First-principles data

We ran DFT (r2SCAN) on tetragonal CaZnSi2N4 in #82 (at 600 kelvin) and found that its intragranular κ_lat along the a axis (grain size 100 nm) is 3.7 W/mK, its lattice thermal conductivity along the b axis within a single 100 nm grain is 3.7 W/mK and its κL ∥ c (within one 100 nm grain) is 2.8 W/mK.

We ran hybrid DFT (HSE06) on monoclinic BaWF6 in #12 and found that its high-frequency dielectric constant is 2.40, its optical index n is 1.55, its birefringence is 0.045, its sub-bandgap reflectance is 0.046 and its electronic polarisability is 9.16 Å³ per formula unit.

When electron carriers in monoclinic K3VO(CO3)(O2)2 in #8 is calculated with HSE06 + SOC (remark: The electrons are so heavy that they may hop rather than move in bands, which the calculation assumes), the maximum power factor divided by relaxation time at 300 K is 4.8 ×10¹⁰ W/(m K² s), the maximum power factor divided by relaxation time at 600 K is 3.6 ×10¹⁰ W/(m K² s) and the maximum power factor divided by relaxation time at 900 K is 2.7 ×10¹⁰ W/(m K² s).

When melilite-type Sm2Be2GeO7 is calculated with DFT (r2SCAN), the u_rms,∥c(Sm, 298 K) is 0.066 Å, the rms vibrational amplitude of samarium in a direction perpendicular to c at 298 K is 0.061 Å, the u_rms,∥c(Be, 298 K) is 0.068 Å, the rms vibrational amplitude of beryllium in a direction perpendicular to c at 298 K is 0.073 Å, the u_rms,∥c(Ge, 298 K) is 0.058 Å and the rms vibrational amplitude of germanium in a direction perpendicular to c at 298 K is 0.055 Å.

When ε-Fe2O3 (at 300 kelvin) is calculated with r2SCAN+U, the 50% thermal conductivity accumulation frequency at 100 nm grain size is 73 cm^-1 and the 90% thermal conductivity accumulation frequency at 100 nm grain size is 220 cm^-1.

We ran r2SCAN+U on rhombohedral FeZr3F15 in #167 (at 300 kelvin) and found that its intragranular κ_lat along the a axis (grain size 100 nm) is 2.6 W/mK, its lattice thermal conductivity along the b axis within a single 100 nm grain is 2.6 W/mK and its κL ∥ c (within one 100 nm grain) is 3.9 W/mK.

We ran r2SCAN + SOC on alpha-SnS in Pnma (remark: The undoped crystal's own electrons and holes change the coefficient by 10 μV/K or more up to 10¹⁸ per cm³ at 600 K and up to 10¹⁹ at 900 K, and the second set's often at heavier doping and lower temperature too. Those values hang on the gap, and on giving electrons and holes the same relaxation time. r2SCAN usually makes a gap too narrow. HSE06 gives these bands a gap of 0.66 eV) and found that its Seebeck coefficient α at 300 K without doping is -67 μV K⁻¹, its Seebeck coefficient α at 600 K without doping is -45 μV K⁻¹ and its Seebeck coefficient α at 900 K without doping is -40 μV K⁻¹.

We ran DFT (r2SCAN) on SrSbO2Cl in Cmcm and found that its vibrational contribution to the free energy at 50 K is 46 meV per atom, its vibrational contribution to the free energy at 100 K is 43 meV per atom, its vibrational contribution to the free energy at 200 K is 28 meV per atom, its vibrational contribution to the free energy at 298 K is 4 meV per atom, its vibrational contribution to the free energy at 600 K is -111 meV per atom and its vibrational contribution to the free energy at 1000 K is -321 meV per atom.

We ran DFT (r2SCAN) on rhombohedral Ba3AgBiO6 in #167 (at 300 kelvin) and found that its 50% thermal conductivity accumulation frequency at 100 nm grain size is 58 cm^-1 and its 90% thermal conductivity accumulation frequency at 100 nm grain size is 238 cm^-1.

When orthorhombic TiP2S6 in #43 is calculated with DFT (r2SCAN), the refractive index na (E ∥ a) is 2.140, the refractive index for light polarized along the b axis is 2.390 and the refractive index for light polarized along the c axis is 2.718.

We ran r2SCAN+rVV10 on rhombohedral Mg4TeSe3 in #160 and found that its one-dimensional rms displacement of Mg atoms at 0 K is 0.061 Å, its one-dimensional rms displacement of Te atoms at 0 K is 0.044 Å and its one-dimensional rms displacement of Se atoms at 0 K is 0.047 Å.

We ran r2SCAN+U on trigonal YCrIrO6 in #163 (at 600 kelvin) and found that its third-order force as a percentage of the second-order force for classical thermal displacements is 22, its percent 4-phonon contribution to τ⁻¹ of heat-carrying phonons is 7 and its percentage of κ_lat carried by phonon coherences is 9.